DFT results

DD-PBE0 on HSE06 geometries predicts that a complex of Hf replacing Al and Hf replacing Al (Hf_Al–Hf_Al) in aluminum nitride (AlN) (charge -1, spin 1/2, about Cs symmetry, nucleus: Al with 4 N at 1.80 to 1.90 Å, 3.2 Å from the atom with the most spin, mean of 2 alike) (remark: the isotropic part lacks core polarization) has a ²⁷Al Fermi contact coupling A_iso of 15.8 MHz and a b(²⁷Al) = (A∥ − A_iso)/2 of 1.17 MHz.
ωB97X-D3(BJ) gives the reactant complex of the gas-phase abstraction Rh(EtCp)(chd) + F → Rh(cyclo[CH2CHCHCHCHCH])(EtCp) + HF (doublet; chd: 1,3-cyclohexadiene) a length of the C–H bond that is cleaved in the reaction of 1.10 Å, a C-H Mayer bond order (bond broken by the reaction) of 0.91, a distance between the F and H atoms that become bonded in the reaction of 2.18 Å and a F-H Mayer bond order (bond formed by the reaction) of 0.00.
hybrid DFT (HSE06) gives Y replacing Zr (Y_Zr) in ordered Hf0.5Zr0.5O2 [Pc] (polar orthorhombic phase, Hf and Zr in alternate (001) planes, charge +1, spin 1, about C1 symmetry, nucleus: O with 2 Hf at 2.08 to 2.13 Å, 1 Zr at 2.20 Å and 1 Y at 3.04 Å, 4.61 Å from the atom with the most spin) (remark: a lower, rearranged state exists) an a_iso(¹⁷O) of -3.85 MHz, an axial component of the ¹⁷O hyperfine tensor, (A∥ − A_iso)/2 of -4.05 MHz, a ¹⁷O quadrupolar coupling constant CQ of 0.82 MHz, a ηQ of 0.60, a Voronoi atomic spin population ρ of 0.045 electrons and a s contribution to the site's PAW-sphere spin magnetisation of 0.001 electrons.
DFT-LDA gives a CuInP2S6-type CuSbP2Se6 monolayer (uniform switching path, fixed lattice constants) (remark: not checked against measurements) a polarization reversal barrier of 27.84 meV per 10-atom cell.
ωB97X-D3(BJ) gives an intermediate of the gas-phase silylation Rh(MeCp)(chd) + SiH4 → Rh(SiH3)(chd) + MeCpH (singlet, whose only reacting bonds are the old Rh-C and the new Rh-Si, off the path; MeCpH: 1-methylcyclopentadiene, chd: 1,3-cyclohexadiene) a ΔS with respect to the free reactants at 298 K and 1 bar of -152.4 J/(mol K), an internuclear distance R(Rh–H) of the additional bond between the two reactant fragments of 1.56 Å, a MBO(Rh–H) for the additional bond between reactants 1 and 2 of 0.69 and a Hirshfeld partial charge summed over the first reactant's atoms of 0.20 e.
PBEsol on HSE06 geometries gives a complex of B replacing Si and B replacing Si (B_Si–B_Si) in hafnon (HfSiO4) (charge -1, spin 1/2, about C1 symmetry, nucleus: Hf with 8 O at 2.08 to 2.37 Å, 2.32 Å from the atom with the most spin) (remark: this charge is never the stable one) a Voronoi atomic spin population ρ of -0.010 electrons.
r2SCAN on r2SCAN+rVV10 geometries predicts that intact adsorbed pyrrole on uncovered (111) face of copper (adsorbate coverage of 1.14 per nm²) has a work function after adsorption of 3.80 eV.
rev-vdW-DF2 gives the band of the bend of NH bonded to two Si (one mode per cell) at the reacting site before the step N-H* + SiMe3(NMe2) → N-SiMe3* + HNMe2 on amorphous Si3N4 with 4.3 NH2 and 4.3 NH per nm² (1.2 nm² cell) (remark: not checked against measurements; one small patch, and a learned potential made the glass) an IIR per cell (E ⊥ surface) of 1.2 km/mol.
r2SCAN on HSE06 geometries gives Ti on Hf's site next to interstitial O in HfO2 [Pca21] (charge -1, spin 1/2, about C1 symmetry, nucleus: Hf with 8 O at 2.05 to 2.39 Å, 4.37 Å from the atom with the most spin) (remark: this charge is never the stable one; the electron may be partly the host's own) a Voronoi atomic spin population ρ of 0.012 electrons.
DFT (PBEsol) predicts that the band of the rock of SH2 bonded to Zn (mixed with the wag of SH2 bonded to Zn; 3 modes per cell) at the reacting site before the step S-H* + SiMe3(NMe2) → S-SiMe3* + HNMe2 on sphalerite-type ZnS(110) with a 2:1 mix of molecular and dissociated (SH + H) H2S, totaling one molecule per surface Zn (simulation cell of 1.2 nm²) has a mean harmonic wavenumber weighted by IR intensity of 631 cm-1.
ωB97X-D3(BJ) predicts that the gas-phase reaction SiF3OCH3 + CH3OH → SiF2(OCH3)2 + HF has an entropy of activation at 298 K with respect to the free reactants (singlet channel, 1 bar standard state) of -177.1 J/(mol K) and a ΔZPE‡ (singlet, relative to separated reactants) of -1.3 kJ mol⁻¹.
RPBE//rev-vdW-DF2 gives SiHI2* → SiHI* + I* on Ru/Si-terminated CsCl-type RuSi(110) with 14.4 Si/nm² preadsorbed (A = 0.97 nm²) a reaction barrier measured from the adsorbed reactant of 0.41 eV and an ETS(covered) − ETS(clean), both relative to the gas phase of 0.81 eV.
r2SCAN+rVV10 gives perfluorobutadiene adsorbate on clean Ta(110) (associative (non-dissociative) adsorption at 0.81 nm⁻²) (remark: at best metastable, as a reacted form is lower in r2SCAN+rVV10) an E_def(surface) of 0.03 eV, an adsorbate strain energy (distortion/interaction analysis) of 0.04 eV, an interaction energy between the deformed adsorbate and the deformed surface of -0.62 eV and a ΔEc,nl on adsorption (nonlocal dispersion term) of -0.40 eV.
DFT (PBEsol) gives Cl at the W(001)/TiN(001) coincidence interface (areal solute density 1/0.80 nm⁻², commensurate 8:9 surface cells, θ = 45°, ε(TiN) = -0.2%, -0.2%) (remark: not checked against measurements; an idealized interface, with no sites tried inside the TiN) an E_seg at the most favorable segregation site, relative to a substitutional site in bulk W (negative if bound) of -3.72 eV.
DFT (r2SCAN) predicts that the recoil ejection of H from the surface of α-quartz SiO2(0001), initially bare and closed by siloxane bridges, with 7.0 HCl per nm² added (kick along the outward normal to the H atom and not to its ligands, which has 1 H-Cl bond to the surface or its ligands and lies 0.05 Å below the highest atom, 1.44 nm² cell at 0 K) has a length of its H-Cl bond to the surface or its ligands (before the kick) of 1.30 Å, a q(H) of the kicked atom (Bader partitioning, before recoil) of 0.39 e and a pre-recoil average Bader net charge of the chlorine atoms bonded to it of -0.39 e.
r2SCAN+rVV10 gives the reaction O(surface) + 1/2 S2(g) → S(surface) + 1/2 O2(g) on initially bare α-MoO3(010), after replacing 5.4 O per nm² by S (cell area 1.29 nm²) (remark: not checked against measurements; the slab may be too thin) an average reaction energy from zero to this coverage of 1.54 eV.